First-principles data

According to PBE+rVV10L, monoclinic ordered Ta₀.₂₅Nb₀.₇₅WMo (space group Cm, #8) (+3% uniaxial strain along [100]) (remark: doubtful: the k-mesh, or the interpolation on it, may be too coarse) has a D(E) averaged from about 0.4 eV below to about 0.4 eV above EF of 0.578 states/eV per atom.